DFT results

optB86b-vdW gives orthorhombic dibarium silicate (remark: doubtful: it includes the strain energy of another functional's geometry) an energy of formation of -3.2 eV per atom. In the lab, Ba2SiO4 (Pnma) shows a formation enthalpy of -549.03 kcal/mol (298 K).
HSE gives Al2TeSe [P-6m2] a calculated band gap of 1.4 eV.
DFT-LDA predicts that the point defect Ga_S× in GaIn3Se3S [P3m1] (pure-element reservoirs, 32-atom supercell) (remark: doubtful: it includes the strain energy of another functional's geometry) has a defect formation energy of 2.3 eV.
GGA-PBEsol predicts that the point defect Sb_Te in zinc blende cadmium(II) telluride [F-43m] (1/16 substitution) (remark: doubtful) has a net spin moment of the cell of 0.001 μB and a largest spin moment on one atom of 0.000 μB.